According to GGA-PBEsol, CuSc3O (P4/mbm) has a reflectance at 589 nm of 47.51 %, a refractive index at 589 nm of 2.622, an extinction coefficient at 589 nm of 2.620, a refractive index at 193 nm of 1.043, an extinction coefficient at 193 nm of 1.779 and a lowest optical phonon at the zone centre (negative if imaginary) of 91.30 cm⁻¹.

According to mTASK, PdLa2BaO5 (P4/mbm) has a reflectance at 589 nm of 13.88 %, a refractive index at 589 nm of 2.188, an extinction coefficient at 589 nm of 0.000, a refractive index at 193 nm of 2.224 and an extinction coefficient at 193 nm of 1.226.

According to N12, Hg3MgSe3Te (Pmm2) has a reflectance at 589 nm of 45.69 %, a refractive index at 589 nm of 3.790, an extinction coefficient at 589 nm of 2.230, a refractive index at 193 nm of 1.206 and an extinction coefficient at 193 nm of 1.564.

At the r²SCAN level, V2CrBaO8 (P-3m1) shows a reflectance at 589 nm of 13.03 %, a refractive index at 589 nm of 2.120, an extinction coefficient at 589 nm of 0.130, a refractive index at 193 nm of 1.962 and an extinction coefficient at 193 nm of 1.046.

At the r²SCAN level, PdTiGe (Pnma) (-1% biaxial strain in the (100) plane) shows a reflectance at 589 nm of 54.90 %, a refractive index at 589 nm of 3.299, an extinction coefficient at 589 nm of 3.283, a refractive index at 193 nm of 1.646 and an extinction coefficient at 193 nm of 1.951.

At the MVS level, Ti2PSb (P63/mmc) (+2% uniaxial strain along [11-20]) shows a reflectance at 589 nm of 43.15 %, a refractive index at 589 nm of 3.086, an extinction coefficient at 589 nm of 2.240, a refractive index at 193 nm of 1.889 and an extinction coefficient at 193 nm of 1.993.

At the GGA-PBEsol level, L12 Pt3Ti (-1% uniaxial strain along [110]) shows a reflectance at 589 nm of 58.75 %, a refractive index at 589 nm of 5.009, an extinction coefficient at 589 nm of 3.530, a refractive index at 193 nm of 1.245 and an extinction coefficient at 193 nm of 1.767.

According to GGA-PBEsol, SnCoTe (P21/c) (on the lattice of RhSnTe) has a reflectance at 589 nm of 55.05 %, a refractive index at 589 nm of 4.242, an extinction coefficient at 589 nm of 3.204, a refractive index at 193 nm of 0.961 and an extinction coefficient at 193 nm of 2.095.